Calculated properties

Formula, Space group, Functional, Electron effective mass m* [m₀]
SiCO4, C2221, PBE, 0.57